initially bare amorphous InGaZnO4 surface at an adsorbed HCl coverage of 0.9 nm⁻², surface area of 1.16 nm² per cell
functional: r2SCAN+rVV10
remark: one patch of a glass that a learned potential made
E_HOMO of the slab (vs. vacuum level): -6.99 eV
vacuum-aligned CBM energy of the slab: -5.22 eV

nickel replacing aluminum at a Σ5 (210)[001] symmetrical tilt boundary in CsCl-structured NiAl, solute concentration per unit boundary area: 1.36 nm⁻²
functional: PBEsol + Landauer transport
remark: the same calculation in r2SCAN missed its lab check on pure metals' clean boundaries; may not be converged
increase in resistance-area product over the clean boundary: 0.058 fΩ m²
ASR (area-specific resistance): 0.841 fΩ m²
mean probability of electron backscattering at the interface: 46.2 %
Landauer conductance per unit cross-sectional area: 0.5500 ×10¹⁵ S/m²

gas-phase dissociation GaMe3(C2H4)⁺ → GaMe2(C2H4)⁺ + CH3
functional: ωB97M-V//ωB97X-D3(BJ)
remark: not checked against measurements
D(0 K): 0.46 eV

alpha-Al2O3 (R-3c), Si on Al's site next to interstitial H, charge -1, C3 symmetry
functional: RPBE at r2SCAN's lattice
H-Si bond distance at the defect site: 1.419 Å

aqueous conversion of [Ni(C2H7NO)(H2O)4]²⁺ (octahedral, triplet, ligand bound by 1 alcohol OH and 1 amine N, protonated at coordinated alcohol O) to [Ni(C2H7NO)(H2O)5]²⁺ (octahedral, triplet, ligand bound by 1 amine N, protonated at alcohol O), balanced by liquid water; ligand, in any protonation state: ethanolamine
functional: ωB97M-V/SMD//B3LYP-D4 with 12 explicit outer waters and a learned potential's vibrations
remark: not checked against measurements; unsure by about 10 kJ/mol
standard-state Gibbs free energy change (25 °C): 23.0 kJ mol⁻¹

Ru(0001), with a full layer of H in fcc hollows, surface Ru atom (bonded to 4 H and 9 Ru; 0.1 Å above the adsorbate-free surface's top heavy atom) beside intact adsorbed O3, coverage 0.99 per nm²
functional: r2SCAN ΔSCF on r2SCAN+rVV10 geometries
remark: at best metastable, as a reacted form is lower; a bond of the surface opens
Ru 3d5/2 core-electron binding energy (CEBE) from E_F on a scale anchored to one measured line: 279.98 eV
Ru 3d5/2 binding energy shift relative to the substrate peak: -0.01 eV
Ru 3d5/2 initial-state shift vs. the substrate line: -0.15 eV
screening component of the substrate-referenced ruthenium 3d5/2 binding-energy shift: 0.14 eV

hydroxylated monoclinic HfO2(-111) with 2.3 terminal and 2.3 bridging OH/nm², reaction O-MoCl4* + H2O → O-MoCl3(OH)* + HCl (co-reactant's ligand exchange; following O-H* + MoCl5 → O-MoCl4* + HCl; the grafted Mo is bonded to two O of the surface), A = 1.31 nm² per surface cell
functional: HSE06-D3(BJ)//r2SCAN+rVV10
remark: not checked against measurements
reactant adsorption energy (negative if bound): -1.39 eV
reaction energy from separated reactants to separated products: 0.50 eV
energy change from the separated reactants to the separated products, at the energetically preferred site found: 0.00 eV
energy of the adsorbed products relative to the separated reactants, before desorption: 0.17 eV
ΔE_des of the gaseous product: 0.33 eV

wurtzite ZnO with Be on 50% of the cation sites, stress-free, one quasi-random Zn24Be24O48 cell, single domain
functional: DFT (r2SCAN)
remark: the same calculation in r2SCAN+rVV10 missed its lab check
piezo coefficient d31: -2.4 pm/V
piezo coefficient d15: -3.4 pm/V

wurtzite-structure Al0.75Sc0.25N containing 2.08 at.% calcium and 2.08 at.% hafnium relative to total cations, zero pressure, one Al34Sc12HfCaN48 SQS
functional: r2SCAN+rVV10
volume per cation: 22.86 Å³
unit-cell c/a ratio: 1.548
mean wurtzite u value: 0.3918

fluorite-type PtGa2, after r2SCAN structural relaxation
functional: r2SCAN + Boltzmann transport with a constant mean free path
remark: this method missed its lab check
single-band carrier concentration at 295 K from the absolute value of the mean R_H: 11.8 ×10²² cm⁻³
Hall mobility per nm of mean free path at 295 K: 0.648 cm²/(V s)

free-standing (210) slab of antipolar orthorhombic (Pbca) Hf0.5Zr0.5O2 with 3 cation layers, indices defined for lattice constants 10.0, 5.2, 5.1 Å, hafnium and zirconium occupying alternate planes, nothing adsorbed
functional: r2SCAN+rVV10
remark: this method missed its lab check; it may have no barrier to the lower form; only metastable
surface relaxation of the metal-layer spacing d_1,2 compared with the bulk crystal (first layer outermost, mean of both surfaces): -6.6 %

gas-phase reaction Si(NMe2)3(Me-amd) → Si(NMe2)2(Me-amd) + NMe2, Me-amd: N,N'-dimethylacetamidinato
functional: a collision-limit estimate on r2SCAN-D4//PBE0-D3(BJ)
remark: not checked against measurements
upper bound on log10(k∞/s⁻¹) at 200 °C: -15.3
upper bound on log10(k∞/s⁻¹) at 300 °C: -9.1
upper bound on log10(k∞/s⁻¹) at 400 °C: -4.7

tetragonal P42/nmc Hf0.5Zr0.5O2 with Gd substituting 12.5% of the cation sites and charge-compensating vacancies on 3.12% of the O sites, in-plane lattice fixed to the polar phase's (111) plane at -2% biaxial strain, most stable orientation of this phase, one Hf14Zr14Gd4O62 special quasirandom structure
functional: DFT (LDA)
remark: the same calculation in r2SCAN+rVV10 missed its lab check; the tetragonal cell is distorted, and is tetragonal only on average; nearer to cubic than to tetragonal
average low-frequency dielectric constant at constant strain: 27.1
static ε_zz at fixed strain, z along the film normal and the fourfold axis at about 55° to z: 29.4
smallest principal value of ε_r^S (static): 24.8
intermediate principal low-frequency dielectric constant at constant strain, ionic plus electronic: 26.6
largest principal static dielectric constant at fixed strain: 30.0

gas-phase ion-pair formation e⁻ + W(OMe)3 → W(OMe)2⁺ + OCH3⁻ + e⁻
functional: PBE0-D3(BJ)//ωB97X-D3(BJ)
remark: not checked against measurements
0 K thermochemical threshold energy: 8.53 eV

Si, carbon–hydrogen defect pair (C_Si–H_i), lowest-energy configuration for each charge state
functional: hybrid DFT (HSE06)
lowest principal value of the elastic dipole tensor for q = +1, E_F = E_VBM (positive = expansive): -10.1 eV
second-largest principal value of the elastic dipole tensor P_ij at q = +1 with the Fermi level at the valence band edge (positive sign for expansion): -10.1 eV
largest elastic dipole eigenvalue at charge +1, Fermi energy at the valence-band maximum (positive if the lattice expands): 1.9 eV

GaN, rhenium atom occupying a gallium lattice site, spin-polarized, total moment 1 μB at charge state +3 and 2 μB at charge state +2
functional: hybrid DFT (HSE06)
remark: such values missed their lab check
PL FWHM (0 K, electron capture, initial charge +3): 0.45 eV

step Al(N(CH3)2)L* → AlL* + N(CH3)2* (L = N,N'-dimethylacetamidinate) on Al/Sc-terminated Al3Sc(111), Me-amd: N,N'-dimethylacetamidinate
functional: RPBE//rev-vdW-DF2
forward activation barrier from the adsorbed reactant: 1.14 eV

amorphous SiO2 with 4.1 OH/nm², reaction [C2F3O2]* + Ru(EtCp)2 → EtCp* + [C2F3O2]Ru(EtCp) (Ru(EtCp)2 = bis(ethylcyclopentadienyl)ruthenium) at a full inhibitor layer of CF3COOH (bound by CF3COOH + OH* → C2O2F3* + H2O; 3.4 per nm²), 1.45 nm² surface unit cell, gas-phase pressure of 10 Pa
functional: transition-state theory on HSE06-D3(BJ)//r2SCAN+rVV10
remark: not checked against measurements; crowded by its periodic images; from a constrained structure, not a true saddle; one patch of a glass that a learned potential made; the slab has a lower form; with estimated vibrations
log10(net TOF / s⁻¹) at 150 °C, without competing reactions: -41.2
log10(net TOF / s⁻¹) at 250 °C, without competing reactions: -34.0
log10(net TOF / s⁻¹) at 350 °C, without competing reactions: -29.0

gas-phase dissociative ionization e⁻ + Au(CNMe) → Au⁺ + CNMe + 2 e⁻, CNMe: methyl isocyanide
functional: PBE0-D3(BJ)//ωB97X-D3(BJ)
remark: not checked against measurements
0 K thermochemical threshold energy: 10.33 eV

Pca2_1 ZrO2 (011) slab in vacuum (8 cation layers), 3 adsorbed H2O per face in a 38 Å² cell, negative face given 1 H⁺ taken from the positive face, polar direction c
functional: r2SCAN+rVV10
remark: the same calculation in HSE06 missed its lab check; some molecules are loosely bound and turn easily; sensitive to the arrangement of H; the k-mesh can miss a band edge
ionization energy from the bulk VBM at the positive polar surface: 6.49 eV
ionization energy (IE) from the bulk VBM at the face with negative polarization charge: 6.71 eV

electron-impact dissociative attachment of CClBrI2 gas forming CClI2 and Br⁻
functional: r2SCAN-D4//ωB97X-D3(BJ)
remark: not checked against measurements
0 K thermochemical threshold energy: -1.31 eV

CaAl2Si2 (P-3m1, #164), after r2SCAN structural relaxation
functional: r2SCAN + Boltzmann transport with a constant mean free path
remark: this method missed its lab check; may not be converged; the bands' parts of the mean Hall coefficient nearly cancel, so unequal scattering could change even its sign; so anisotropic that a polycrystal's value can lie far from the mean
single-band carrier concentration at 295 K from the absolute value of the mean R_H: 0.540 ×10²² cm⁻³
Hall mobility per nm of mean free path at 295 K: 1.00 cm²/(V s)

HfO2 on gallium-terminated (001) GaAs, Hf atom (bonded to 6 O at 1.96 to 2.17 Å; 5.3 Å into the amorphous HfO2 from the interface) in a stack
functional: HSE06 ΔSCF
remark: atoms' shifts narrowly missed their lab check; one small model of the interface; the frozen core made Hf's shifts 21% too large in test molecules
hafnium 4f binding energy minus its average over the interior of the amorphous HfO2 layer: -0.44 eV

Si2H6 on Si-terminated tetragonal MoSi2(112) in the presence of preadsorbed oxygen (7.3 × 10¹⁴ atoms/cm²), in-plane cell area 1.24 nm²
functional: RPBE//rev-vdW-DF2
remark: the same calculation in rev-vdW-DF2 missed its lab check on clean surfaces; the surface itself rearranges; the layer rearranges into a lower form than its reference; may include a further rebuilding of the surface
adsorption energy, with more negative values meaning stronger binding: 0.15 eV
ΔΔE_ads vs. clean surface (positive = weaker binding): -0.06 eV